Simulation summary

bare (0001)-oriented cobalt surface, surface Co atom (bonded to 9 Co, and to C of the adsorbate; level with the adsorbate-free surface's top heavy atom) beside reacted PhSH (split into C6H5S (on Co) and H (on Co)), surface coverage 1.19 nm⁻² | r²SCAN ΔSCF on r²SCAN+rVV10 geometries (remark: its lab check passed, but had no case like this; its calibration, in a metal, may not carry over; other products may be lower; about the mean of a spin-split line) | binding energy Eb of the cobalt 2p3/2 level with respect to the Fermi energy after calibration to one experimental line 778.32 eV